Crystal & Space group & System & Method & Density of electronic states g(E) within roughly 0.4 eV on either side of the Fermi level [states/eV per atom] \\
\hline
A15 V$_3$Pd & No. 223 & Ru substitutional on vanadium, 1 in 24 & r²SCAN & 1.234 \\
rhombohedral TiNb$_2$Ru$_4$Al & No. 166 & Pb substitutional on Al, 1 in 4 & vdW-DF & 0.770 \\